{"formula": "Hf2PdCu2", "sg": "P4/mbm, No. 127", "case": "(100) surface, slab thickness = 13.6 Å", "xc": "HSE06 hybrid DFT", "work function [eV]": 3.68}
{"formula": "ZrVSe4", "sg": "P2/m", "case": "sheet, 2 layers", "xc": "HISS", "work function [eV]": 6.63}
{"formula": "ZrTiNb2N4", "sg": "P3m1, No. 156", "case": "(11-20) surface, slab thickness = 4.5 Å", "xc": "r2SCAN meta-GGA", "work function [eV]": 3.79}
{"formula": "V2W7", "sg": "P-3m1", "case": "(10-10) surface, 15.2 Å film", "xc": "HSE06 hybrid DFT", "work function [eV]": 4.20}
{"formula": "Zr2Co2Sn", "sg": "Cmmm, No. 65", "case": "(100) surface, slab thickness = 5.8 Å", "xc": "r2SCAN meta-GGA", "work function [eV]": 4.00}
{"formula": "Fr3Bi", "case": "(110) film, about 10 Å thick", "xc": "DFT (PBEsol)", "work function [eV]": 2.34}
{"formula": "Pt3Au2Cu4", "sg": "C2/m, No. 12", "case": "(001) surface, slab thickness = 15.6 Å", "xc": "r2SCAN meta-GGA", "work function [eV]": 5.11}
{"formula": "LaNbSi3", "sg": "P6_3/mmc, No. 194", "case": "(11-20) surface, slab thickness = 12.4 Å", "xc": "SG4", "work function [eV]": 4.24}
{"formula": "RuIrPd", "sg": "P3m1, No. 156", "case": "(11-20) surface, slab thickness = 4.1 Å", "xc": "DFT (PBEsol)", "work function [eV]": 4.77}
{"formula": "Nb3Ni2", "sg": "I4/mmm", "case": "(110) surface, 6.8 Å film", "xc": "HSE06 hybrid DFT", "work function [eV]": 4.41}
{"formula": "Sr5CaZn6", "sg": "Cmmm, No. 65", "case": "(100) surface, slab thickness = 8.0 Å", "xc": "AM05", "work function [eV]": 1.41}
{"formula": "RuCoNi2", "sg": "R-3m, No. 166", "case": "(11-20) surface, slab thickness = 6.3 Å", "xc": "r2SCAN meta-GGA", "work function [eV]": 4.41}